Compound	Space group	Functional	Remark	Result
LaYAg2	P4/mmm	PET-OMat-S (machine-learned potential)	-	V/N 26.1 A^3/atom
RbLiHgF6	P312	vdW-DF-C09	-	second-order elastic constant C33 34.32 GPa; second-order elastic constant C44 14.18 GPa; Poisson's ratio (Voigt–Reuss–Hill average) 0.383; longitudinal sound speed in the polycrystalline material 2.966 km/s; transverse acoustic velocity v_T in polycrystalline form 1.293 km/s; Θ_D (elastic) 168.8 K
InSnSb2	Cmmm	DFT-LDA	without LO-TO splitting	highest phonon wavenumber at q = 0 (without LO–TO splitting) 135 cm^-1
cubic PdAg	Fd-3m, #227	r2SCAN meta-GGA	-	e-ph coupling constant 0.111; electron mean free path λ (300 K) 30.77 nm